Formula  System  Theory  E_vac − E_CBM [eV]
InGaAlAs3  film with its surfaces parallel to the (010) planes, thickness ≈ 10 Å, indexed as {100} in the underlying tetragonal cell, P substituted for the outermost As  HSE06@PBE  4.0